DFT results

Calculations on TaO2(100) with a Mo2C(010) overlayer with r2SCAN+rVV10 yield an interfacial work of separation of 2.71 J/m^2, a minimum interfacial distance of 2.08 Å and a work function of Mo2C minus that of TaO2 of -0.18 eV.
With r²SCAN, we obtain for Ba2LaRu3O12 (C2/m) a net magnetic moment μ of 0.00 μ_B/atom.
Calculations on electrons in BaZnSi (P63/mmc) with HSE06 + spin-orbit coupling yield a Seebeck coefficient at 900 K and a carrier concentration of 1e+18 cm⁻³ of 0 uV/K and a Seebeck coefficient at 900 K and a carrier concentration of 1e+20 cm⁻³ of -2 uV/K.
Calculations on electrons in NaYO2 (sodium yttrium oxide) (C2/c) with HSE06 + spin-orbit coupling yield a Seebeck coefficient at 300 K and a carrier concentration of 1e+18 cm⁻³ of -393 uV/K, a Seebeck coefficient at 300 K and a carrier concentration of 1e+19 cm⁻³ of -206 uV/K, a Seebeck coefficient at 300 K and a carrier concentration of 1e+20 cm⁻³ of -103 uV/K and a Seebeck coefficient at 300 K and a carrier concentration of 1e+21 cm⁻³ of -54 uV/K.
With r2SCAN + spin-orbit coupling, we obtain for Cr2NiPd6 (Fmmm) a Cr orbital magnetic moment (spin quantization axis along b) of 0.006 μB and a Cr orbital moment for magnetization along the c axis of 0.025 μB.
With r²SCAN, we obtain for RaMoO3 (P4/mmm) a paramagnetic Curie–Weiss temperature of -296 K.
Calculations on holes in CuC3N3H4Br (P-1) with HSE06 + spin-orbit coupling (remark: The holes are so heavy that they may hop rather than move in bands, which the calculation assumes) yield a maximum S²σ/τ at 300 K of 8.2 ×10¹⁰ W/(m K² s), a maximum S²σ/τ at 600 K of 8.1 ×10¹⁰ W/(m K² s) and a maximum S²σ/τ at 900 K of 7.4 ×10¹⁰ W/(m K² s).
With r²SCAN, we obtain for Ca5Pt (C2/m) a Vzz at the Pt nucleus of -18.7 ×10²¹ V/m² and a (Vxx − Vyy)/Vzz at the Pt site of 0.04.
Calculations on the 197Au Mössbauer spectrum of AgAuIn2 (Amm2) with r²SCAN yield a QS(Au) of 1.59 mm/s, a Vzz at the Au nucleus of 15.0 ×10²¹ V/m² and a (Vxx − Vyy)/Vzz at the Au site of 0.07.
Calculations on CrFeCo2 (P4/mmm) with r²SCAN yield a paramagnetic Curie–Weiss temperature of -669 K, a quadratic spin-wave dispersion coefficient of 3390 meV Å² and an exchange stiffness A of 54 pJ/m.
Calculations on Zr2NiIr (Amm2) with r²SCAN yield a Vzz at the Ir nucleus of 23.7 ×10²¹ V/m² and a (Vxx − Vyy)/Vzz at the Ir site of 0.29.
With r2SCAN + spin-orbit coupling, we obtain for Mn2Pd9Au (P4/mmm) a Mn orbital moment for magnetization along the c axis of 0.013 μB and an orbital moment per Mn atom (M ∥ a) of 0.013 μB.
Calculations on Zr4FePt (I422) with r2SCAN + spin-orbit coupling yield an orbital moment per Zr atom (M ∥ a) of -0.006 μB and an orbital moment per Pt atom (M ∥ a) of 0.023 μB.
With r²SCAN, we obtain for double perovskite strontium yttrium niobate a polaron mass for electrons of 1.9 m_0.
Calculations on SrInAlTe4 (P4/nbm) with HSE06 + spin-orbit coupling yield a thermopower S (undoped, T = 600 K) of -624 uV/K.
Calculations on neutral V_Sn in DyCuSn (P63mc) (Sn-rich limit) with r²SCAN yield a formation energy before relaxation of 3.98 eV.
With r²SCAN, we obtain for amorphous Ni66W34 alloy (remark: a learned potential made the glass; the density missed its lab check) a modulus of elasticity in tension of 155.720 GPa, a mean coordination by solid-angle shells of 12.240 and a mean bond length by solid-angle shells of 2.592 Å.
Calculations on V_H in MgSO4·H2O (C2/c) with HSE06 yield a (+/0) level relative to the valence band maximum of 0.87 eV, a (+/0) level's depth below the conduction band minimum of 6.80 eV, a (0/-) level relative to the valence band maximum of 1.70 eV and a (0/-) level's depth below the conduction band minimum of 5.97 eV.
Calculations on BaCoGe (Cmme) with r2SCAN + spin-orbit coupling yield a magnetocrystalline anisotropy constant of 0.22 MJ/m³ and a magnetocrystalline energy of 0.12 meV per magnetic atom.
With r²SCAN, we obtain for SmNiZn (P-62m) a distance to the convex hull of 1 meV atom⁻¹.
With r2SCAN+rVV10, we obtain for the 193Ir Mössbauer spectrum of IrPtBi6 (C2/m) a QS(Ir) of -0.20 mm/s, a Vzz at the Ir nucleus of -1.12 ×10²¹ V/m² and a (Vxx − Vyy)/Vzz at the Ir site of 0.94.
Calculations on the 193Ir Mössbauer spectrum of TiRuIr2 (P4/mmm) with r²SCAN yield a QS(Ir) of 1.09 mm/s, a Vzz at the Ir nucleus of 6.51 ×10²¹ V/m² and a (Vxx − Vyy)/Vzz at the Ir site of 0.74.
Calculations on Co_Ta in double perovskite barium indium tantalate (defect formation energy minimized over growth conditions) with r2SCAN with HSE06 band edges yield a formation energy at the VBM for charge state +3 of -1.12 eV, a formation energy at the VBM for charge state +2 of -0.20 eV and a formation energy at the VBM for charge state +1 of 0.35 eV.
Calculations on Fe6CoIr (Cmmm) with r2SCAN + spin-orbit coupling yield a magnetocrystalline anisotropy constant of 0.91 MJ/m³, a magnetocrystalline energy of 0.078 meV per magnetic atom, a magnetic anisotropy field HK of 0.99 T, a dimensionless magnetic hardness (κ) of 0.46 and a theoretical (BH)_max of 1038 kJ/m³.
With r2SCAN with HSE06's shift, we obtain for a-Sb33Te35Se32 (remark: a learned potential made the glass; this method missed its lab check) an optical constant n at 1550 nm of 3.950.
With r²SCAN, we obtain for CaNbSi2O7 (C2) a r.m.s. amplitude of vibration of calcium parallel to the a axis at 298 K of 0.090 Å, an rms displacement of Ca along the b axis at 298 K of 0.075 Å, a root-mean-square displacement of calcium along the c axis at 298 K of 0.122 Å, a r.m.s. amplitude of vibration of niobium parallel to the a axis at 298 K of 0.058 Å, an rms displacement of Nb along the b axis at 298 K of 0.059 Å and a root-mean-square displacement of niobium along the c axis at 298 K of 0.063 Å.
Calculations on CoNi14Zn (Amm2) with r2SCAN + spin-orbit coupling yield a magnetocrystalline anisotropy constant of 0.011 MJ/m³ and a magnetocrystalline energy of 0.0008 meV per magnetic atom.
With HSE06, we obtain for P on Ge's site next to Y on Ge's site in alpha-quartz GeO2 (P3121) (remark: the host may rearrange around P_Ge(-1); Y_Ge can rearrange into a lower defect) a binding energy (EF at the CBM, positive = bound) of 0.97 eV.
With r²SCAN, we obtain for CsZr2(AsO4)3 (R-3c) (at 300 K) a lattice heat conductivity of 1.6 W m⁻¹ K⁻¹, a phonon thermal conductivity of the isotopically pure crystal of 1.6 W m⁻¹ K⁻¹, a lattice component of thermal diffusivity of 0.84 mm²/s and a heat-capacity-weighted phonon–phonon linewidth in per cent of frequency of 3.3.
With r2SCAN with HSE06 band edges, we obtain for Mg_Ga in Sr2CuGaO3S (P4/nmm) (defect formation energy minimized over growth conditions) a defect formation energy with EF halfway between the VBM and CBM of -0.30 eV.
Calculations on holes in Bi3AsS3 (P21/m) with HSE06 + spin-orbit coupling yield a Seebeck coefficient at 900 K and a carrier concentration of 1e+18 cm⁻³ of 16 uV/K.
Calculations on Nb_Zr in BaZrN2 (P4/nmm) (defect formation energy minimized over growth conditions) with r2SCAN with HSE06 band edges (remark: further charges may be stable) yield a defect formation energy with EF halfway between the VBM and CBM of -0.55 eV.